Q: What does HSE give for Cd on Si's site in diamond cubic Si (Fd-3m) (charge 0, spin 1, about C3v symmetry, nucleus: Si with 4 Si at 2.33 to 2.36 Å, 4.71 Å from the atom with the most spin, mean of 3 alike) (remark: the ground state is unsure; the isotropic part lacks core polarization)?
A: The Si-29 contact hyperfine constant is -2.14 MHz and the ²⁹Si anisotropic HFCC A_aniso (A∥ = A_iso + 2A_aniso) is -1.04 MHz.